Calculations on HfZrNb2Sn2 (space group No. 107) with PBEsol yield a calculated bandgap of 0.00 eV.

With r2SCAN, we obtain for Cd2GeSe4 (space group I-4) a lattice parameter a of 5.749 Å and a lattice constant c of 11.49 Å.

With AM05, we obtain for a Re-on-Si substitution (ReSi) in Mn5Si3-type Y5Si3 (1 in 12) an average DOS within approximately ±0.4 eV of the Fermi level of 0.689 states/eV per atom.

Calculations on a sheet of LiO2Cl (space group P42/ncm) (1 layer) with HSE06+D3 yield a calculated smallest valence-to-conduction band gap at the same k-point of 5.446 eV.

Calculations on BaCa2Mg2In2 (space group No. 166) with AM05 yield a calculated bandgap of 0.00 eV.

Calculations on LaLuCu2O6 (space group No. 155) with PBEsol yield a calculated bandgap of 0.00 eV.

With r2SCAN+D3(BJ)-ATM, we obtain for a Si-on-Se substitution (SiSe) in cinnabar-type mercury selenide (16.7% Si) a calculated energy gap between occupied and unoccupied states of 0.000 eV.

With PBEsol, we obtain for RbMgMnCl6 (space group No. 5) a total magnetic moment per atom of 0.44 μB per atom.

Calculations on a neutral Cu vacancy (VCu) in Nb2CuZn3 (space group No. 194) (36-atom cell, from the pure elements) with r2SCAN+D3(BJ) yield a formation energy of 1.97 eV.

Calculations on KMnSbI6(11-20) surface (space group No. 149) (11.3 Å film) with HSE06 yield a calculated bandgap of 2.87 eV.

Calculations on Mn21Au2C6 (space group No. 160) (far pair) with PBEsol (remark: doubtful) yield an average DOS within approximately ±0.4 eV of the Fermi level of 0.992 states/eV per atom, a degree of spin polarisation around EF of 3.00 %, a total spin moment per cell of 8.813 μB, a maximum spin magnetic moment on a single atom of 2.280 μB and a pair binding energy (negative = bound) of -1.421 eV.

Calculations on a neutral W vacancy (VW) (site 3 of 3) in NbW6Mo (space group No. 123) (32-atom cell, from the pure elements) with r2SCAN+SOC (remark: doubtful: it includes the strain energy of another functional's geometry) yield a formation energy of 3.81 eV.

Calculations on the (10-10) surface of Rh2Pd7 (space group P-31m) (12.3 Å film) with HSE06 yield a work function φ of 4.74 eV.

Calculations on a neutral Ga vacancy (site 3 of 3) in Mg6Ga5Al (space group Immm) (36-atom cell) with HSE12s yield an average DOS within approximately ±0.4 eV of the Fermi level of 0.326 states/eV per atom.

With HSE12s, we obtain for an isolated sheet of PtSnMoS6 (space group No. 149) (2 layers) a calculated bandgap of 0.37 eV.

Calculations on H substituting for O (site 1 of 4) in SrAl4O7 (space group C2/c) (1 in 28) with PBEsol yield a substitution energy E_sub of 6.98 eV.

With r2SCAN, we obtain for CsKMgSnS4 (space group No. 23) an average distance between K and its 10 nearest neighbours of 3.478 Å.

With r2SCAN, we obtain for a neutral Zr vacancy (5-fold site) in HfZr2Pd4As4 (space group P1) (33-atom cell, from the pure elements) a formation energy of 3.43 eV.

Calculations on YSc2InN (space group P4/mmm) with PBEsol (remark: doubtful: the cell and its end members may not have kept one structure) yield a ΔH_mix relative to Sc3InN (Pm-3m) and Y3InN (Pm-3m) of 28.13 meV atom⁻¹.

Calculations on a film with its surfaces parallel to the (110) planes of Ta8Zn (about 14 Å thick) with HISS yield a work function φ of 5.19 eV.

Calculations on BaRhPdSb2(100) surface (space group No. 129) (7.0 Å film) with HISS yield an average DOS within approximately ±0.2 eV of the Fermi level of 0.631 states/eV per atom.

Calculations on an Ag-on-Si substitution (AgSi) in C54 titanium disilicide (space group No. 70) (1 in 24) with r2SCAN yield a lattice parameter a of 4.808 Å, a length of lattice vector b of 8.260 Å, a lattice constant c of 8.578 Å, a mean dopant–neighbour distance over the 10 closest atoms of 2.715 Å and a volumetric strain based on volume per atom of 1.714 %.

Calculations on a neutral Kr interstitial in Ba3Ga2 (space group P4/mbm) (30-atom cell, Ba-rich) with GAM (remark: doubtful: it includes the strain energy of another functional's geometry) yield a formation energy of 1.65 eV.

Calculations on Ni4ZnAl3 (space group No. 123) with PBEsol yield an average DOS within approximately ±0.2 eV of the Fermi level of 0.439 states/eV per atom, a G_VRH of 65.27 GPa, an aggregate Young's modulus Y (VRH) of 173.9 GPa, an elastic modulus C11 of 204.5 GPa, an elastic modulus C12 of 158.1 GPa and an elastic modulus C13 of 156.5 GPa.

Calculations on a Li-on-Ga substitution (LiGa) in Au5AgGa (space group No. 123) (1 in 4) with r2SCAN+SOC yield an average DOS within approximately ±0.4 eV of the Fermi level of 0.298 states/eV per atom.

With HISS+SOC, we obtain for NiBi4 (space group No. 125) a calculated bandgap of 0.00 eV.

With PET-MAD-S 1.6 (machine-learned potential), we obtain for TaNb2Ge2 (space group P4/mbm) (remark: without LO-TO splitting) a highest phonon wavenumber at q = 0 (without LO–TO splitting) of 268 1/cm.

With r2SCAN, we obtain for a neutral Fe-on-Ir antisite (FeIr) in Fe7Ir (space group No. 139) (32-atom cell) an average DOS within approximately ±0.4 eV of the Fermi level of 0.693 states/eV per atom, a degree of spin polarisation around EF of -54.63 %, a total spin moment per cell of 81.39 μB and a maximum spin magnetic moment on a single atom of 2.871 μB.

With MS-B86bl, we obtain for a Ru-on-Cr substitution (RuCr) in A15 Cr3Ir (1 in 24) (remark: doubtful: it includes the strain energy of another functional's geometry) a substitution energy E_sub of 0.07 eV.

With HSE06, we obtain for Sr2GaSbP(010) surface (space group No. 11) (8.8 Å film) an IP of 4.19 eV.

Calculations on B3P2Sb (space group No. 156) with r2SCAN yield a calculated energy gap between occupied and unoccupied states of 0.146 eV.

With r2SCAN, we obtain for the (110) surface of Sc2Ag3Ga2 (space group Cmmm) (12.0 Å film) (remark: doubtful: the differences between the cells may be largely numerical noise or rounding) a work function φ of 3.87 eV.